Simulation summary

formula  symmetry  case  theory  remark  result
Mg<sub>3</sub>Y<sub>2</sub>Au<sub>4</sub>  P-3m1, No. 164  (11-20) surface, 9.5 Å slab  HSE06  -  calculated band gap 0.00 eV
AgSe<sub>2</sub>NbO<sub>7</sub>  Cmcm, No. 63  point defect Sb<sub>Se</sub>, substitution level 1/8  HSE06+D3(BJ)  doubtful: it includes the strain energy of another functional's geometry  substitution energy -0.20 eV
MgRh2Al  P4/mmm  (110) surface, 6.4 Å film  HSE06  -  work function 4.44 eV
A15 Nb<sub>3</sub>Pt  -  point defect Al<sub>Nb</sub>, substitution level 1/24  r2SCAN  -  density of states within about 0.4 eV of the Fermi level 0.932 states/eV per atom
Sr3InCrO6  R-3c  Si substituting for In, 1 in 4  DD-RSH-CAM  not the ground state; doubtful: the moment doesn't fit the electron count, so bands are partly filled on this k-mesh  calculated widest gap near the Fermi level 4.681 eV; calculated gap between filled and empty levels 0.000 eV; net spin moment of the cell 12 μB; largest spin moment on one atom 2.662 μB
AuGa  Pnma, No. 62  -  PBEsol  -  density of states within about 0.4 eV of the Fermi level 0.265 states/eV per atom
LaCu<sub>6</sub>Si<sub>2</sub>  P4/mmm, No. 123  -  rev-vdW-DF2  -  density of states within about 0.4 eV of the Fermi level 0.365 states/eV per atom
SrMg<sub>2</sub>PtGe  I4mm, No. 107  (100) surface, 8.8 Å slab  PBEsol  -  calculated band gap 0.00 eV
α-TeO2  P41212  Br substituting for O, 1 in 16  optPBE-vdW  doubtful: it includes the strain energy of another functional's geometry  substitution energy 3.02 eV
Nb3Ir5  Amm2  -  LDA  -  calculated band gap 0.00 eV
CoAl12  Im-3  -  MACE-MPA-0 (machine-learned potential)  -  shear modulus (Hill average) 34.16 GPa; Young's modulus (Hill average) 89.90 GPa; elastic constant C11 128.8 GPa; elastic constant C12 57.83 GPa; elastic constant C44 33.30 GPa; Poisson's ratio (Hill average) 0.316
In2Te  C2/m  (001) surface, 6.2 Å film  HSE06  doubtful: it includes the strain energy of another functional's geometry  surface energy 0.09 J/m²
ZrReS4  -  sheet  mBEEF  -  calculated gap between filled and empty levels 0.000 eV
aluminium niobate (AlNbO<sub>4</sub>)  C2/c, No. 15  -  PBEsol  -  transverse speed of sound in a polycrystal 4.240 km/s; elastic Debye temperature 669.5 K
Cr<sub>2</sub>Ti<sub>4</sub>TaNbN<sub>8</sub>  C2/m, No. 12  -  PBEsol  -  volume 9.4 Å³ per atom
NbMn<sub>4</sub>In  F-43m, No. 216  point defect V<sub>In</sub><sup>0</sup>, simulation box of 24 atoms  HISS  -  density of states within about 0.4 eV of the Fermi level 0.246 states/eV per atom; spin polarisation near the Fermi level 10.00 %; net spin moment of the cell 53.07 μB; largest spin moment on one atom 4.107 μB